{"compound": "a-InGaZnO4 (low density, 5.24 g/cc)", "system": "O atom (bonded to 1 In, 1 Ga and 2 Zn at 1.94 to 2.20 Å), melt-quench model no. 7, without defects", "method": "r²SCAN", "remark": "such values missed their lab check; a learned potential made the glass", "C_Q(¹⁷O) [MHz]": 2.82, "electric-field-gradient (EFG) asymmetry η": 0.48}